Simulation summary

crystal; case; functional; remark; result
reaction acac* → CH3C(CH)O* + CH3CO* on Al-terminated NiAl(100); acac: acetylacetonate; RPBE//rev-vdW-DF2; not checked against measurements; reaction energy with each species adsorbed separately -0.87 eV
the reaction CH3CH2CHC* → CH3CHCHC* + H* on Al/Cu-terminated η2-CuAl(001) (axes b < c < a); -; RPBE//rev-vdW-DF2; not checked against measurements; reaction energy with each species adsorbed separately 0.24 eV
amorphous SiBCN with 8 at.% H (Si28B24N54C8H10 model); reaction Si-C + CH3OH → Si-OCH3 + H-C of one molecule with one Si-C bond, at one 1.77 Å bond picked for a low product, with the attacked Si bonded to 2 N and 1 C, and the leaving C to 1 B and 2 Si at angles of 110° and 117° to the bond; r²SCAN+rVV10; "this method missed its lab check on reaction energies; the glass is a bond-switching model; other bonds change too; this glass's gap and easiest reactions may be those of defects; the molecule splits at another bond first; the attacked bond doesn't fully break"; reaction energy relative to the gas-phase molecule and the pristine glass (negative = exothermic) -3.07 eV
I loss from SiI2OCH(CH3)2* to give SiIOCH(CH3)2* and I* on Si-terminated C49-TiSi2(021) (a axis shortest, b axis longest); -; rev-vdW-DF2; not checked against measurements; reaction energy with each species adsorbed separately -0.76 eV
dissociation step *CHCCH → *CHC + *CH on the (100) facet of Rh; -; rev-vdW-DF2; not checked against measurements; reaction energy with each species adsorbed separately -0.73 eV
cyclo[C(CF3)CHC(CF3)OSiO]* → SiOC(CF3)(CHC(CF3)(O))* on Cu(111); -; rev-vdW-DF2; not checked against measurements; reaction energy with each species adsorbed separately 0.92 eV
reaction Hf(HN(CH3)2)(N(CH3)2)2N* → Hf(N(CH3)2)2N* + HN(CH3)2* on Hf/N-terminated HfN(100); -; r²SCAN+rVV10//rev-vdW-DF2; this method puts whole depositions too far uphill; reaction energy with each species adsorbed separately 0.14 eV
the reaction CH3CH2CH* → CH3CH2C* + H* on Ir(100); -; RPBE//rev-vdW-DF2; not checked against measurements; reaction energy with each species adsorbed separately -0.71 eV
reaction of cyclopentadienylzirconium trichloride (ZrCpCl3*) with AlI2* to ZrCpCl2* + AlClI2* on Al-terminated D0_23 ZrAl3(110); -; r²SCAN+rVV10//rev-vdW-DF2; this method puts whole depositions too far uphill; reaction energy with each species adsorbed separately -0.46 eV
GeSe2 in non-crystalline form; reaction Ge-Se + HF → Ge-F + H-Se of one molecule with one Ge-Se bond, at one 2.37 Å bond picked as typical, with the attacked Ge bonded to 4 Se, and the leaving Se to 2 Ge at an angle of 98° to the bond; r²SCAN on r²SCAN+rVV10 geometries; "the same calculation in r2SCAN+rVV10 missed its lab check on reaction energies; a learned potential made the glass"; reaction energy relative to the gas-phase molecule and the pristine glass (negative = exothermic) 0.27 eV
H/Ge(001)-(2×1); "reaction GeH3SiH3(g) + H* → GeH3* + SiH4(g) (exchange with a surface group; the two bonds swap partners) at a surface Sn atom next to Ge, 2.56 nm² cell"; ωB97M-V//r²SCAN+rVV10 with a CCSD(T) cluster correction; "not checked against measurements; the path's product lies well above the lowest"; "ΔE_rxn from the separated reactants to the separated products 0.68 eV; reaction energy ΔE, separated reactants → adsorbed products (before desorption) 0.49 eV; energy cost of desorbing the gaseous product from the surface 0.19 eV"
4H-SiC(0001), with one H on each top Si atom; "etch step (*C)SiH3 → *CH + SiH2(g) (SiH2 leaving; once the site has reacted with 2 H2), 0.98 nm² cell"; r²SCAN+rVV10; "this method missed its lab check on desorption; may include the relief of strain in an etched pit; on the hexagonally stacked one of this polytype's two terraces"; reaction energy to separated products 1.46 eV
step in which adsorbed Al(CH3)2 and adsorbed NiCl2 react to give adsorbed Al(CH3)2Cl and adsorbed NiCl on Al-terminated Ni2Al3(10-11); -; RPBE//rev-vdW-DF2; this method puts whole depositions too far uphill; reaction energy with each species adsorbed separately -0.15 eV
dissociation of adsorbed CH3CH2I into adsorbed C2H5 and I on (CH3)3CN-precovered Mo(110) (2.9 (CH3)3CN per nm²); 1.75 nm² cell; optB88-vdW//rev-vdW-DF2; not checked against measurements; reaction energy with each species adsorbed separately -1.91 eV
bare (111)B face of InAs reconstructed with 2×2 periodicity; reaction Sb(CH3)3(g) → Sb(CH3)2* + CH3* (dissociative adsorption) at two atoms of one trimer (bare As and bare As), 1.92 nm² cell; RPBE//r²SCAN+rVV10; "not checked against measurements; other bonds change too"; energy of the product relative to the separated reactants 1.17 eV
fluorinated α-Al2O3(0001), with 15.3 F per nm²; "ligand transfer F* + AlCl(CH3)2 → CH3* + AlFCl(CH3), which hands CH3 to a top Al atom (originally bonded to 3 O and 3 F; already with 2 CH3 in place of as many F), 1.37 nm² cell"; r²SCAN+rVV10; "not checked against measurements; a surface atom is also pulled from its site; other bonds change too"; "ΔE_rxn (separated reactants → separated products) 1.77 eV; reaction energy before product desorption, relative to the separated reactants 0.53 eV; desorption energy of the gaseous reaction product 1.25 eV"